Within r²SCAN, orthorhombic AuSr$_2$ in Cmc2$_1$ is found to have an atomic volume of 37.5 Å³/atom.
NaCl-type HgSe was studied in r²SCAN, where its imaginary part of the interband dielectric function at 3 eV equals 26 and its imaginary part of the interband dielectric function at 5 eV equals 5.0.
Within r2SCAN+U, rhombohedral CdF$_{12}$Fr$_4$Ni$_3$ in R$\bar{3}$m is found to have a shortest Ni–F bond length of 2.01 angstrom, a shortest Cd–F bond length of 2.28 angstrom and a shortest Fr–F bond length of 3.10 angstrom.
Within r²SCAN, hexagonal HfN$_2$Ti in P6$_3$/mmc is found to have an electronic density of states at the Fermi level N(E$_F$) of 0.034 per eV per atom.
Within r²SCAN, tetragonal HfRh$_4$Zr$_3$ in P4/mmm is found to have a shortest Hf–Rh bond length of 2.79 angstrom and a shortest Zr–Rh bond length of 2.83 angstrom.
LaInS3 in P21/m was studied in r²SCAN, where its m$_e$* along b equals 0.45 m0, its electron effective mass m$_e$* at 3° from c equals 0.70 m0 and its m$_e$* (3° from a*) equals 1.1 m0.
trigonal Br$_6$CeCsNa in P$\bar{3}$1c was studied in r2SCAN with spin–orbit coupling, where its SOC-induced valence-band spin splitting equals 0.00 meV, its valence-band spin-splitting constant equals 0.00 eV Å, its conduction-band spin splitting Δ$_c$ equals 0.00 meV and its spin-splitting strength α in the conduction band equals 0.00 eV Å.
Within r²SCAN, hexagonal C$_2$InSY$_4$ in P$\bar{6}$m2 is found to have an imaginary part of the interband dielectric function at 3 eV of 5.3 and an imaginary part of the interband dielectric function at 5 eV of 6.7.
orthorhombic LaS$_3$U in Pnma was studied in r²SCAN, where its shortest U–S bond length equals 2.82 angstrom and its shortest La–S bond length equals 2.88 angstrom.
Within r²SCAN, orthorhombic Sb$_2$Ti$_3$V$_3$ in Pmm2 is found to have an atomic volume of 16.5 Å³/atom.
monoclinic Ir$_8$NiRh$_2$ in C2/m was studied in r²SCAN, where its ΔE$_f$ equals 0.00 eV/atom.
orthorhombic SSeTl$_2$ in Fmmm was studied in r2SCAN+rVV10, where its Tl 6s orbital occupancy per atom equals 1.5, its mean energy of the filled thallium 6s states measured from the valence band edge equals -5.47 eV, its Tl 6p orbital occupancy per atom equals 1.2, its Se 4p orbital occupancy per atom equals 4.4, its mean energy of the filled selenium 4p states measured from the valence band edge equals -2.48 eV and its S 3p orbital occupancy per atom equals 4.6.